Simulation summary

At the PBEsol level, Y5Ge3 [P63/mcm, #193] (at 6 GPa) shows a DOS near EF (about ±0.4 eV) of 0.628 states/eV per atom. According to r2SCAN, HfCo2Ga [P42/mmc] has a DOS near EF (about ±0.4 eV) of 0.376 states/eV per atom, a spin polarization near EF of 40.52 % and a maximum site-projected spin moment of 0.848 Bohr magnetons.